DD-RSH-CAM predicts that K substituting for Zn in tetragonal MgSe₂Zn (P4̄m2) (alloy with an ordered atomic arrangement) has a shortest K–Se bond length, q = +2 of 2.93 Å, an off-center displacement of K (charge state +2) of 1.62 Å, a shortest K–Se bond length, q = +1 of 2.92 Å, an off-center displacement of K (charge state +1) of 1.70 Å, a shortest K–Se bond length, q = 0 of 2.96 Å and an off-center displacement of K (charge state 0) of 0.43 Å.